Computed values

Al-site Ca next to Al-site C in corundum (Al2O3) (charge-state-specific ground-state geometry) was studied in DFT-HSE06 (remark: the supercell may bias an open shell's anisotropy; a charge isn't stable at this strain; not checked against measurements), where its transition level above the valence band top at -2% biaxial strain in the (001) plane (0/-1) equals 5.512 eV. Within DFT-HSE06, Zn-site Ag in ZnO (charge-state-specific ground-state geometry) (remark: a doubtful electronic state; it may have changed its form; not checked against measurements) is found to have a transition level above the valence band top at -2% biaxial strain in the (001) plane (0/-1) of 1.174 eV and a transition level above the valence band top at +1% strain under uniaxial stress along [100] in the most favourable orientation (0/-1) of 1.181 eV.